Calculated properties

| Crystal | Space group | Functional | net magnetization [μB/atom] |
|---|---|---|---|
| Ni1 O4 S2 Ta2 | Cm, #8 | GGA-PBEsol | 0.10 |